Simulation summary

clean Cu(111), methoxo(methyl)bis(methylcyclopentadienyl)hafnium adsorbed on a full inhibitor layer of 3-hexyne (bound by hexyne → C6H9* + ½ H2; 2.7 per nm²), less one molecule per cell,, supercell area of 1.48 nm²
functional: transition-state theory on r2SCAN+rVV10
remark: not checked against measurements; with estimated vibrations
Arrhenius E_des for intact molecular desorption at 250 °C: 0.92 eV
log10(ν_des / s⁻¹) for desorption of the intact molecule at 250 °C: 18.8
base-10 logarithm of the rate constant for desorption of the intact molecule in s⁻¹ at 150 °C: 7.8
base-10 logarithm of the rate constant for desorption of the intact molecule in s⁻¹ at 250 °C: 9.9
base-10 logarithm of the rate constant for desorption of the intact molecule in s⁻¹ at 350 °C: 11.3

otherwise hydrogen-terminated Si(111) surface, band of the symmetric Si-Cl stretch of Cl bonded to Si (mixed with the Si-Si stretch of SiH bonded to two Cl and Si; one mode per cell) at the reacting site after the step SiH2Cl2(g) → SiHCl2* + H* (at two neighbouring top atoms (bare Si and bare Si)), simulation cell of 1.2 nm²
functional: r2SCAN+rVV10
remark: the product may have lower forms
average length of the stretching bonds: 2.054 Å
bond-parallel Cartesian force constant k∥ between the two bonded atoms: 14.5 eV/Å²
relative weight of the specified vibration in the band: 56 %

As2CoZr6 [P-62m, No. 189], crystal structure from r2SCAN
functional: r2SCAN + SOC + Boltzmann transport with a constant mean free path
remark: the same calculation in r2SCAN missed its lab check; so anisotropic that a polycrystal's value can lie far from the mean
low-field Hall coefficient R0 for H ∥ a at T = 295 K: -1.01 ×10⁻¹⁰ m³/C
normal Hall coefficient at 295 K in a weak magnetic field parallel to c (negative for n-type conduction): 9.85 ×10⁻¹⁰ m³/C
directional mean of the ordinary Hall coefficient for ωcτ ≪ 1 at 295 K (RH < 0 for electrons): 2.61 ×10⁻¹⁰ m³/C

gallium nitride [F-43m, No. 216], Bi substituting for N at an intrinsic stacking fault (ISF) on (111), net charge 0 e
functional: PBEsol on r2SCAN geometries
remark: not checked against measurements
E_seg at the site nearest the fault plane, negative for binding: 0.089 eV
segregation energy at the lowest-energy site near the fault (negative = bound): -0.036 eV

an adlayer of SiF on Si-terminated C54-TiSi2(111), 1.36 nm² cell
functional: rev-vdW-DF2
remark: lies above a mixture of thinner and denser layers in rev-vdW-DF2
work function of the adsorbate-covered surface at 7.3 per nm²: 5.95 eV
Bader net charge per adsorbed species (mean) at 7.3/nm²: -0.19 e

amorphous In-Ga oxide (In:Ga = 1:1), H atom (neighbours In at 1.90 Å (which has 4 O), In at 2.05 Å (5 O); nearest O at 2.66 and 2.71 Å) at an O vacancy holding one H (charge -1; as H on metal; the missing O was bonded to 4 In; nearest metals In at 2.1 Å, In at 2.3 Å, In at 2.3 Å, In at 2.6 Å and Ga at 3.1 Å)
functional: HSE06 on r2SCAN geometries
remark: such values missed their lab check, which had only other elements; a learned potential made the glass; it may ionize in a larger cell; metals trap two of the electrons, and in HSE06 such forms are almost never as stable as charge +1
²H quadrupole coupling constant C_Q: 0.050 MHz
electric-field-gradient (EFG) asymmetry η: 0.34

reactant complex for Al(CH3)3 + Si(OOH)(OSiH3)3 → Al(OOSi(OSiH3)3)(CH3)2 + CH4 in the gas phase, singlet; second reactant: a molecular model of a hydroperoxide; surface modeled: silica
functional: PBE0-D3(BJ)//ωB97X-D3(BJ)
remark: not checked against measurements
H − H(separated reactants) at 298 K: -77.4 kJ mol⁻¹

clean Ir(111), C atom (bonded to H and 2 C, and to Ir of the surface; one of 2 alike) of intact adsorbed MgCp2, adsorbed at an areal density of 0.98/nm²
functional: RPBE ΔSCF on r2SCAN+rVV10 geometries
remark: its lab check passed, but had no case like this; partly dissociated, with a bond stretched by over 18%
binding energy Eb of the carbon 1s level with respect to the Fermi energy after calibration to one experimental line: 284.00 eV

Ru80P20, amorphous phase, ISPIN = 1
functional: r2SCAN meta-GGA
remark: not checked against measurements; a learned potential made the glass
density (ρ): 10.66 g/cm^3
density of states at the Fermi level: 0.82 states/(eV atom)

gaseous GaH2(NMe2), name: (dimethylamido)dihydridogallium
functional: ωB97M-V without VV10//ωB97X-D3(BJ)
dipole moment μ: 0.65 D

ZnF⁺ → Zn⁺ + F in the gas phase
functional: ωB97M-V//ωB97X-D3(BJ)
remark: not checked against measurements
0 K dissociation energy: 2.93 eV

hydroxylated α-Al2O3(0001), with 15.3 bridging OH per nm², band of the bend of OH bonded to two Al and Hf (the higher in wavenumber of 2 such; 2 modes per cell) at the reacting site after the step O-HfCl3* + H2O → O-HfCl2(OH)* + HCl (earlier: HfCl4 binds at O-H and loses Cl as HCl), 1.4 nm² cell
functional: DFT (PBEsol)
remark: such values missed their lab check in r2SCAN+rVV10; the product may have lower forms
intensity-weighted mean harmonic frequency: 1070 cm-1

amorphous phase of In-Ga-Zn-O with 1:3:2 cation stoichiometry, O atom (neighbours Ga at 1.86 Å (which has 4 O), Zn at 2.09 Å (4 O), In at 2.13 Å (5 O), In at 2.39 Å (6 O)), pristine, quenched model 2, 1 eV broadening, energies calibrated against the measured ZnO peak
functional: r2SCAN with a full core hole
remark: not checked against measurements; a learned potential made the glass
X-ray absorption cross-section σ at O K-edge peak 1 of 2: 1.06 Mb
peak absorption cross section at the oxygen K edge (2nd peak out of 2): 1.07 Mb

exchange reaction IrCl3(g) + Zn(C2H5)2(g) → Ir(C2H5)Cl2(g) + Zn(C2H5)Cl(g)
functional: ωB97X-D3(BJ)
remark: a species has a lower, rearranged form
Ir–C internuclear separation for the new bond in the first-listed product: 2.02 Å
Mayer bond index for the Ir-C bond formed in the first product: 0.98
Hirshfeld charge of Ir in the first product: 0.24 e

AlBrCl on Al-terminated gamma-TiAl(110)
functional: RPBE//rev-vdW-DF2
remark: the same calculation in rev-vdW-DF2 missed its lab check
ΔEf [Al(s), HBr(g), HCl(g), H2(g) reference]: -3.00 eV

amorphous phase of In-Ga-Zn-O with 10:1:1 cation stoichiometry, O vacancy (charge +1; the missing O was bonded to 3 In and 1 Zn; nearest metals In at 2.2 Å, In at 2.2 Å, Zn at 2.7 Å, In at 2.8 Å and Zn at 3.7 Å)
functional: r2SCAN meta-GGA
remark: not checked against measurements; a learned potential made the glass; this form is never the stable one in HSE06
square root of the second central moment of the full EPR spectrum due to In, Ga and H hyperfine interactions: 464.0 mT
second-moment width √M2 of the full In, Ga and H ESR hyperfine envelope omitting the nucleus with the largest share of M2: 32.6 mT
participation ratio P of the spin distribution (~180-atom cell, whole cell = 1): 0.036